compound; space group; method; remark; excess enthalpy over a mechanical mixture of R-3 PdPt3Se8 and R-3 PdPt3Te8 [meV atom⁻¹]
Pd1 Pt3 Se3 Te5; R3; SCAN; doubtful: it includes the strain energy of another functional's geometry; -0.833